Crystal; System; Theory; Remark; Result
amorphous Ga-Zn oxide (Ga:Zn = 5:1); "Ga atom (bonded to 6 O; 3.33 Å from the defect) at an O vacancy holding two H (charge 0; as two H on metals; the missing O was bonded to 3 Ga; nearest metals Ga at 1.7 Å, Ga at 1.9 Å, Ga at 2.0 Å, Ga at 3.2 Å and Zn at 3.2 Å)"; r²SCAN; "such values missed their lab check; a learned potential made the glass; includes a lasting rearrangement of the glass"; "quadrupole coupling C_Q of ⁷¹Ga 22.2 MHz; field-gradient asymmetry η 0.35"
amorphous In-Ga oxide (In:Ga = 1:2); Ga atom (bonded to 4 O at 1.82 to 1.86 Å), defect-free, quenched sample 7; LAK on r²SCAN geometries; "such values missed their lab check; a learned potential made the glass"; quadrupole coupling C_Q of ⁷¹Ga 12.4 MHz
non-crystalline In-Ga oxide of metal composition In:Ga = 1:5; Ga atom (bonded to 4 O at 1.81 to 1.90 Å), pristine structure from quench run 6; LAK on r²SCAN geometries; "such values missed their lab check; a learned potential made the glass"; quadrupole coupling C_Q of ⁷¹Ga -19.8 MHz